First-principles data

- (101)-oriented α-cristobalite SiO2 with a single-silanol surface concentration of 4.9 × 10¹⁴ cm⁻², N atom (in a molecule with no bond to the surface; bonded to 2 C and Sn) of intact adsorbed Sn(NMe2)4, adsorbed at an areal density of 0.61/nm²: r2SCAN ΔSCF on r2SCAN+rVV10 geometries (remark: not checked against measurements) core-level N 1s binding-energy shift (relative to N bonded to 2 C and Sn in gaseous Sn(NMe2)4) 0.88 eV, initial-state part of the N 1s shift (relative to N bonded to 2 C and Sn in gaseous Sn(NMe2)4) 1.43 eV, final-state (screening) part of the N 1s shift (relative to N bonded to 2 C and Sn in gaseous Sn(NMe2)4) -0.55 eV